Calculated properties

formula; space group; system; theory; remark; result
single Sn interstitial in a-C:H with 36% H content; -; q = +1, average of the lowest-energy sites of the cells; DFT-r2SCAN; "this method missed its lab check; the glass is a bond-switching model; charge or spin leaves the guest in some cells"; distance from Sn to its nearest atom 2.24 Å
cubic indium(III) phosphide; #216; Sn on In's site at the In core of the 90° Shockley partial, Burgers vector 1/6⟨112⟩, line along ⟨110⟩, glide plane (111), core structure: glide set, with the double-period reconstruction, one defect per 16.7 Å of line; DFT-r2SCAN; -; "distance from Sn to its nearest atom (in the bulk, charge +1) 2.54 Å; Löwdin charge of Sn (in the bulk, charge +1) 0.59 e"